Simulation summary

| Compound | Method | Remark | Ni–C distance in the transition state, breaking bond [Å] | Magnitude of the TS imaginary frequency with the slab atoms held fixed [1/cm] | q$_{Bader}$(ads) at the TS [e] | Change in forward activation energy on including zero-point energy [eV] |
|---|---|---|---|---|---|---|
| elementary step Ni(cyclo[C(CHCH$_3$)CHCHCHCH])* → Ni* + cyclo[C(CHCH$_3$)CHCHCHCH]* over NiAl(110) with mixed Al/Ni termination | rev-vdW-DF2 | DFT didn't follow the whole path | 2.83 | 54 | -1.30 | -0.06 |